monoclinic ZrTaSn2Se8 in P2/m, nanosheet, 2 layers thick
functional: LDA
remark: doubtful: the cells may differ in a second way, such as a distortion that only some of them made, so their differences needn't come from the stated change
electron work function: 5.77 eV

C15 TaV2 in Fd-3m, Nb_Ta, substitution level 1/8
functional: optB88-vdW
DOS near EF (about ±0.4 eV): 1.318 states/eV per atom

cubic Ca2RuH6 in Fm-3m
functional: MACE-MPA-0 (machine-learned potential)
ΔHf: -0.67 eV/atom

rhombohedral Ba2AuN in R-3m, P_N, substitution level 1/13
functional: HSE
a: 4.110 angstrom
unit cell dimension c: 23.96 angstrom
average distance from the dopant site to its 6 nearest neighbors: 3.085 angstrom
volume change per atom: 2.095 %

monoclinic Cd3Zn2SeTe2S2 in Pm
functional: MACE-MPA-0 (machine-learned potential)
Hill-averaged shear modulus GH: 16.47 GPa
E_VRH: 43.91 GPa
frequency of the highest optical mode at Γ in the computed cell: 254.3 1/cm
E_mix (ref. Cd3Zn2SeTe4 and Cd3Zn2SeS4, both R3m): 26.18 meV/atom
Poisson's ratio (Voigt–Reuss–Hill average): 0.333
longitudinal sound velocity vl (polycrystalline): 3.600 km/s

FrRb2Br3 in P-3m1
functional: LDA
calculated largest eigenvalue gap in the neighborhood of the Fermi level: 3.928 eV
calculated energy gap between occupied and unoccupied states: 3.928 eV

double perovskite Sr2GdRuO6, V_Ru[0], periodic cell with 40 atoms
functional: PBEsol+DMFT
remark: not the ground state
maximum PM-phase persistent d-shell moment: 2.053 Bohr magnetons
highest instantaneous on-site magnetic moment of the d electrons: 2.451 Bohr magnetons

MgLa2PtO6 in P21/c
functional: EV93
remark: doubtful
CBM effective mass: 1.80 m_0

cubic ScCu4Al in F-43m, Cu_Sc[0], periodic cell with 24 atoms
functional: r²SCAN
DOS near EF (about ±0.4 eV): 0.365 states/eV per atom

orthorhombic In3NAsSb in Imm2
functional: r²SCAN
a: 4.158 angstrom
lattice parameter b: 4.182 angstrom
unit cell dimension c: 17.49 angstrom

hexagonal Pt3In in P63/mmc, (0001)-oriented surface, 6.9 Å thick layer
functional: GGA-PBEsol
electron work function: 5.19 eV

tetragonal Nb2CrMn in P4/mmm, Cr_Nb[0], pure-element reservoirs, 32-atom supercell
functional: vdW-DF-cx
remark: doubtful: it includes the strain energy of another functional's geometry
defect formation enthalpy ΔHf: 0.80 eV

tetragonal TiNi12Sb3 in P4/mmm
functional: LDA
remark: doubtful: it includes the strain energy of another functional's geometry
ΔHf: -0.26 eV/atom

NbVO5 in P4/nmm, (100) surface, 6.8 Å film
functional: optPBE-vdW
remark: doubtful: it includes the strain energy of another functional's geometry
surface energy per unit area: 0.64 J/m²

Sb2S3 in P21/m, sheet, 1 layer
functional: r2SCAN+D3(BJ)
calculated lowest direct band-gap energy E_dir: 1.313 eV
experiment: bulk Sb2S3 (Pnma): smallest direct gap 1.72 eV (single crystal, direct, optical absorption)

Al2WO6 in P-31m, neutral Al vacancy, 27-atom cell, from the pure elements
functional: GGA-PBEsol
defect formation enthalpy ΔHf: 11.46 eV

rhombohedral Na2HfI6 in R-3, nanosheet, 2 layers thick
functional: HSE06+D3
valence band maximum below the vacuum level: 7.18 eV

monoclinic Pb2Zr3O8 in C2/m
functional: r²SCAN
harmonic average of the effective mass of holes over crystal directions: 0.806 m_0
Hill-averaged shear modulus GH: 34.05 GPa
E_VRH: 87.96 GPa
Poisson's ratio (Voigt–Reuss–Hill average): 0.292
longitudinal sound velocity vl (polycrystalline): 4.222 km/s
S-wave velocity of the polycrystalline material: 2.290 km/s

tetragonal Pd4Au5 in I4/mmm, (110)-oriented surface, 12.0 Å thick layer
functional: r²SCAN
electron work function: 5.27 eV

tetragonal SnGeO4 in I41md
functional: HISS
calculated lowest direct band-gap energy E_dir: 4.341 eV

HfTaNbWSi2 in Cm
functional: SCAN+rVV10
mean atomic volume: 15.9 A^3/atom

BaNiGe2 in R-3m
functional: HSE
remark: doubtful: it includes the strain energy of another functional's geometry
ΔHf: -0.52 eV/atom

rhombohedral PdAuIn in R-3m
functional: GGA-PBEsol
lowest zone-centre optic mode frequency (negative when imaginary): 59.74 1/cm

monoclinic CaMgCo3O8 in Cm
functional: r²SCAN
ΔHf: -1.77 eV/atom